Computed values

r2SCAN+rVV10 on r2SCAN geometries run on cubic Rh (Fm-3m), decohesion at a (111) layer of interstitial helium atoms, 1 He per 4 primitive in-plane unit cells (planar density 4.0 × 10¹⁴ cm⁻²), electrically neutral cell, fracture plane between layers initially 2.19 Å apart (remark: not checked against measurements; r2SCAN probably overstates the clean faces' magnetism) finished: change in rigid work of separation per He atom relative to the pure crystal = -3.43 eV, maximum traction under rigid separation (estimated at the r2SCAN peak-traction opening) = 19.4 GPa, relative change in peak traction compared with the pure crystal, estimated at the r2SCAN peak opening = -47.7 %